Calculated properties

[optB88-vdW] L10 NiCu: mean Fermi velocity = 2.786 10⁵ m/s
[GGA-PBE] α-MnTe: mean Fermi velocity = 2.884 10⁵ m/s, largest spin moment on one atom = 3.859 μB [expt.: ordered moment 5 μB (NiAs type, for Mn)]